Calculated properties

We ran DFT (PBEsol) on YGe$_3$ (Cmcm) (+1.6% (010) biaxial strain) and found that its average DOS within approximately ±0.2 eV of the Fermi level is 0.335 states/eV per atom, its elastic strain energy is 5.275 meV per atom and its average of the two in-plane principal stresses (tension taken as positive) is 2.532 GPa. We ran r2SCAN meta-GGA on MgAgSe$_2$O$_6$ (C2/m) and found that its average DOS within approximately ±0.2 eV of the Fermi level is 0.245 states/eV per atom. We ran LAK on Nb$_2$Co (I4/mmm) and found that its average DOS within approximately ±0.2 eV of the Fermi level is 0.732 states/eV per atom, its ⟨v$_F$⟩ is 3.570 10⁵ m/s, its spin polarisation near the Fermi level is 19.14 % and its largest local spin magnetic moment μ$_{spin}$ is 1.777 μ_B. When Li2In (Cmcm) is calculated with DFT (PBEsol), the average DOS within approximately ±0.2 eV of the Fermi level is 0.272 states/eV per atom, the orientationally averaged unscreened plasma frequency is 5.469 eV and the mean ρ$_0$ × λ over crystal directions is 14.71 10⁻¹⁶ Ω m². We ran HSE06 hybrid DFT on Y$_3$Hg$_2$Ga (P4/mmm) (lattice fixed to that of Y$_3$Au$_2$Ga) and found that its average DOS within approximately ±0.2 eV of the Fermi level is 0.532 states/eV per atom. We ran DFT (PBEsol) on Cd3PbSe4 (Pmmm) and found that its average DOS within approximately ±0.2 eV of the Fermi level is 0.127 states/eV per atom, its Hill-averaged shear modulus G$_H$ is 29.30 GPa, its Hill-averaged Young's modulus is 76.44 GPa, its ν$_{VRH}$ is 0.304, its longitudinal sound velocity v$_l$ (polycrystalline) is 3.722 km s⁻¹ and its isotropic aggregate V$_S$ is 1.974 km s⁻¹. We ran HSE12s on TaGe2 (P6222) (at 20 GPa) and found that its average DOS within approximately ±0.2 eV of the Fermi level is 0.300 states/eV per atom. We ran r2SCAN meta-GGA on V$_2$Pb (I4/mmm) (lattice fixed to that of Ta$_2$Pb) and found that its average DOS within approximately ±0.2 eV of the Fermi level is 0.827 states/eV per atom and its ⟨v$_F$⟩ is 2.752 10⁵ m/s.